Calculations on the (010) face of FeSc₂Si₂ [C2/m, monoclinic] (3.9 Å slab) with DFT-HSE06 (remark: doubtful: it includes the strain energy of another functional's geometry) yield a surface energy of 2.2 J/m². With DFT-PBEsol, we obtain for CoFeMn₂ [I4/mmm, tetragonal] (remark: doubtful) a volume of 10 Å³ per atom.